Formula  Functional  Remark  Enthalpy barrier at 298 K with respect to the free reactants on the singlet potential energy surface [kJ mol⁻¹]
gas-phase ligand-exchange reaction ScBr3 + SiCl4 → ScBr2Cl + SiBrCl3  ωB97M-V//ωB97X-D3(BJ)  not checked against measurements  43.2